First-principles data

SrZr2N3 in P-3m1 was studied in r²SCAN+rVV10, where its volume per atom equals 13.5 Å^3/atom.

Within r²SCAN+rVV10, rhombohedral Na4SbP3O12 in R32, no. 155 is found to have a volume per atom of 12.8 Å^3/atom.

tetragonal Pt3YP in P4mm, no. 99 was studied in DFT (r2SCAN), where its volume per atom equals 17.4 Å^3/atom.

Within DFT (r2SCAN), cubic Mg2LiGe in Fm-3m, no. 225 is found to have a volume per atom of 18.6 Å^3/atom.